DFT results

According to transition-state theory on PBE0-D3(BJ), the gas-phase reaction PH2(NEt2) → PH2(NHEt) + C2H4 (remark: not checked against measurements) has a log10 k_uni (s⁻¹) in the high-pressure limit at 200 °C of -17.7, a log10 k_uni (s⁻¹) in the high-pressure limit at 300 °C of -12.3 and a log10 k_uni (s⁻¹) in the high-pressure limit at 400 °C of -8.4.
According to transition-state theory on ωB97M-V//PBE0-D3(BJ), the gas-phase reaction Si(vinyl)(NMe2)3 → SiH(NMe2)3 + C2H2 (remark: not checked against measurements) has a log10 k_uni (s⁻¹) in the high-pressure limit at 200 °C of -27.0, a log10 k_uni (s⁻¹) in the high-pressure limit at 300 °C of -19.9 and a log10 k_uni (s⁻¹) in the high-pressure limit at 400 °C of -14.9.
According to transition-state theory on ωB97M-V//PBE0-D3(BJ), the gas-phase reaction Ti(OMe)3(OiPr) → TiH(OMe)3 + Me2CO (remark: not checked against measurements; the saddle lies below the separated products) has a log10 k_uni (s⁻¹) in the high-pressure limit at 200 °C of -7.7, a log10 k_uni (s⁻¹) in the high-pressure limit at 300 °C of -4.0 and a log10 k_uni (s⁻¹) in the high-pressure limit at 400 °C of -1.4.
At the transition-state theory on CCSD(T)//PBE0-D3(BJ) level, the gas-phase reaction Se(OiPr)2 → SeH(OiPr) + Me2CO (remark: not checked against measurements) shows a log10 k_uni (s⁻¹) in the high-pressure limit at 200 °C of -12.1, a log10 k_uni (s⁻¹) in the high-pressure limit at 300 °C of -7.6 and a log10 k_uni (s⁻¹) in the high-pressure limit at 400 °C of -4.5.